| formula | symmetry | functional | incompressibility [GPa] |
|---|---|---|---|
| Ac2CoHfO6 | P21/c | r2SCAN+U | 150 |
| Rh₂Si₃Te₃ | Pc, No. 7 | r2SCAN+rVV10 | 86 |
| Cu₇Ge₄LiMn₃Se₁₆Sr | P1, No. 1 | DFT (r2SCAN) | 51 |
| O₆Ra₂TeZn | P-3m1, No. 164 | DFT (r2SCAN) | 116 |
| Li₁₄MnN₅ | Cmcm, No. 63 | DFT (r2SCAN) | 56 |
| InPSZn | R3m, No. 160 | r2SCAN+rVV10 | 72 |
| AgAl₈O₄₈Y₂₃ | Pm, No. 6 | DFT (r2SCAN) | 143 |
| Mg₂₇S₄Se₇Te₁₆ | F-43m, No. 216 | r2SCAN+rVV10 | 58 |
| Ga₂Hf₂Ru₅ | Cmcm, No. 63 | DFT (r2SCAN) | 222 |
| Cd₁₃S₁₂Te | R-3, No. 148 | r2SCAN+rVV10 | 82 |
| RbKCuVSe4 | F222 | r2SCAN+rVV10 | 23 |
| Ba2Sr2HfZr3O12 | P21 | DFT (r2SCAN) | 159 |
| Os₃P₂SiZr₃ | P-62m, No. 189 | DFT (PBEsol) | 245 |
| AlNbPt | Cmcm, No. 63 | DFT (r2SCAN) | 212 |
| CdH₂O₄Pt | P2₁/c, No. 14 | r2SCAN+rVV10 | 166 |
| LiB2PN4 | I-42m | DFT (r2SCAN) | 279 |